Computed values

Compound & Method & Remark & Result \\
\hline
Ag(111) (Fm3̄m)/ZnGeP₂(110) (I4̄2d) interface & r²SCAN+rVV10 with HSE06 band edges & this method failed a lab check: a barrier's change between two metals on one substrate & φ_Bn 1.20 eV; φ_Bp 0.66 eV \\
MgCu₂(111) (Fd3̄m)/Ge₂ON₂(110) (Cmc2₁) interface & r²SCAN+rVV10 with HSE06 band edges & this method failed a lab check: a barrier's change between two metals on one substrate & φ_Bn 0.61 eV; φ_Bp 3.85 eV \\
HfIr₃ on a β-Ga₂O₃(100) substrate & r²SCAN with HSE06 band edges & this method failed its lab check & φ_Bn 1.03 eV; φ_Bp 3.15 eV \\
film of Pd(111) on SrO-terminated SrTiO₃(001) & r²SCAN+rVV10 with HSE06 band edges & - & φ_Bn 1.74 eV \\